Simulation summary

tetragonal intermetallic Co2AgAl3 in P4/mmm, point defect Al(Co)^{×}, 24-atom supercell by LDA -> electronic DOS in a window of about ±0.4 eV centered on the Fermi energy 0.467 states/eV per atom, near-E_F spin polarization 0.15 %, total magnetic moment per cell 0.143 μB, highest spin moment of any atom 0.038 μB
rhombohedral intermetallic AlGa in R-3m, biaxially strained by -1.5% in the (0001) plane ({111} in cubic notation) by r²SCAN (remark: doubtful) -> electronic DOS in a window of about ±0.4 eV centered on the Fermi energy 0.372 states/eV per atom
La3Se2S in P-3m1 by r²SCAN -> electronic DOS in a window of about ±0.4 eV centered on the Fermi energy 0.584 states/eV per atom
orthorhombic CaTi2O4 (calcium titanium oxide) in Cmcm, point defect Cu(Ca), 1 out of 6 by HSE06 -> electronic DOS in a window of about ±0.4 eV centered on the Fermi energy 0.120 states/eV per atom
monoclinic intermetallic Sr2Cu2Zn in C2/m, point defect Au(Cu), 1 out of 14 by r²SCAN -> electronic DOS in a window of about ±0.4 eV centered on the Fermi energy 0.500 states/eV per atom
cubic intermetallic SrMgLaIn in F-43m, point defect Mg(La)^{×}, 32-atom supercell by r²SCAN -> electronic DOS in a window of about ±0.4 eV centered on the Fermi energy 0.613 states/eV per atom
RhCo3 in R-3m by WC -> electronic DOS in a window of about ±0.4 eV centered on the Fermi energy 1.274 states/eV per atom, near-E_F spin polarization -38.06 %, highest spin moment of any atom 1.779 μB
tetragonal BaLaRu2Ge2 (barium lanthanum ruthenium germanide) in P4mm by AM05 -> electronic DOS in a window of about ±0.4 eV centered on the Fermi energy 0.656 states/eV per atom
1T-SiTe2, point defect Sb(Te), 1 out of 36 by HSE06+D3(BJ) (remark: doubtful) -> electronic DOS in a window of about ±0.4 eV centered on the Fermi energy 0.299 states/eV per atom
hexagonal intermetallic BaMg6Zn4 in P-6m2, point defect Vac(Mg)^{×} (11-fold site), 33-atom supercell by r²SCAN -> electronic DOS in a window of about ±0.4 eV centered on the Fermi energy 0.421 states/eV per atom
tetragonal intermetallic Ti3Pt2Ga in P4/mmm, point defect Ge(Ga), 1 out of 4 by HSE06 -> electronic DOS in a window of about ±0.4 eV centered on the Fermi energy 0.692 states/eV per atom
Hf3ZrV4C6N2 in Pm by HISS+SOC -> electronic DOS in a window of about ±0.4 eV centered on the Fermi energy 0.251 states/eV per atom